Computed values

* KTeSeO6 [Imma, #74]: PBE near-Fermi-level density of states (DOS, window half-width ≈ 0.4 eV) 0.094 states/eV per atom
* ZnMg3O4 [P4/mmm, #123]: PBE0 computed band gap Eg 5.00 eV
* titanium orthosilicate (TiSiO4) [P-3m1, #164]: LDA CBM effective mass 1.13 mₑ
* Ni2Pt2Co2RuMn [P4/mmm, #123]: PBE near-Fermi-level density of states (DOS, window half-width ≈ 0.4 eV) 1.105 states/eV per atom, near-EF spin polarization -7.51 %, max. atomic spin moment ms 3.338 μB
* AlKNa2F6 [Fm-3m, #225]: PBE mean atomic volume 15.7 Å3/atom
* cadmium difluoride (CdF2), atomically thin sheet: PBEsol lowest zone-centre optic mode frequency (negative when imaginary) 243.3 cm-1
* hcp elemental rhodium [P6_3/mmc, #194], at 6 GPa: MEAM (force field) lowest zone-centre optic mode frequency (negative when imaginary) 175.5 cm-1
* mercury(II) selenide (HgSe) [P3_221, #154]: GLLB-SC computed lowest direct bandgap 2.051 eV; vs observed: HgSe (F-43m): band gap 0.0 eV (zero-gap material)
* GaScSi2O7 [C2, #5]: mBJ CBM effective mass 2.32 mₑ
* gallium monosulfide (GaS), atomically thin sheet, uniaxial strain of +1% in the sheet plane, transverse to the shortest primitive vector: RPBE E_strained − E_unstrained 0.646 meV atom⁻¹, uniaxial stress (tension positive) 0.678 N/m
* NbHf2TiC4 [C2/m, #12]: PBE near-Fermi-level density of states (DOS, window half-width ≈ 0.2 eV) 0.233 states/eV per atom
* SnSiO4 [P2_1, #4]: MACE-MPA-0 (machine-learned potential) mean atomic volume 15.7 Å3/atom